First-principles data

rev-vdW-DF2 predicts that atomic hydrogen adsorbed on rhodium (211) with CH3 preadsorbed at 7.5 per nm² (1.07 nm² of surface per periodic cell) has a d(H_ads–Rh_surf), shortest of 1.83 angstrom.